When tantalum diffusing along a symmetric Σ3 (111)[1-10] tilt boundary in FCC rhodium is calculated with RPBE (remark: the same calculation in r2SCAN missed its lab check), the energy change on segregation from the lowest-energy site in bulk Rh (negative if energetically favourable) is -0.07 eV.